Calculated properties

GFN1-xTB (tight binding) gives Al2As3Ga2Sb [#5] a lowest q = 0 optical phonon frequency ν_opt (minus sign if imaginary) of 41.77 1/cm.
DFT-PBEsol predicts that AlGa2N3 [#119] (P = 5 GPa) has a V/N of 10.8 Å^3/atom.